{"formula": "Cu2AgIn2Sn", "sg": "P-4m2, tetragonal", "xc": "DFT-LDA", "average DOS within approximately ±0.4 eV of the Fermi level [states/eV per atom]": 0.330}
{"formula": "Ti5Sn3", "sg": "P63/mcm", "case": "Al substituting for Sn, 1 in 12", "xc": "GGA-PBEsol", "average DOS within approximately ±0.4 eV of the Fermi level [states/eV per atom]": 0.904}
{"formula": "Mg6RhAg2", "sg": "P-3m1, trigonal", "xc": "HSE", "average DOS within approximately ±0.4 eV of the Fermi level [states/eV per atom]": 0.303}
{"formula": "Ca3Ga2Ge2", "sg": "Immm", "case": "neutral Ga interstitial, 35-atom cell", "xc": "DFT-LDA", "average DOS within approximately ±0.4 eV of the Fermi level [states/eV per atom]": 0.313}
{"formula": "V3WMn4", "sg": "Pmmm, orthorhombic", "case": "Re atom occupying a Mn lattice site (Re_Mn) (next to 6 Mn, 6 V and 2 W), 1 in 16", "xc": "r²SCAN", "average DOS within approximately ±0.4 eV of the Fermi level [states/eV per atom]": 0.599}
{"formula": "Y4AsSe3", "sg": "Pm-3m, cubic", "xc": "AM05+U+SOC", "average DOS within approximately ±0.4 eV of the Fermi level [states/eV per atom]": 0.434}
{"formula": "NiSiP2", "sg": "P-4m2, tetragonal", "case": "neutral antisite P on the Ni sublattice (P_Ni), 32-atom cell", "xc": "HISS", "average DOS within approximately ±0.4 eV of the Fermi level [states/eV per atom]": 0.170}
{"formula": "KAgF3", "sg": "Pnma, orthorhombic", "xc": "r2SCAN+rVV10", "average DOS within approximately ±0.4 eV of the Fermi level [states/eV per atom]": 0.290}